Calculated properties

Cl₄MnNi (space group No. 18) by r2SCAN+U => mass density 3.38 g/cm3, decomposition energy (negative if stable) 49 meV atom⁻¹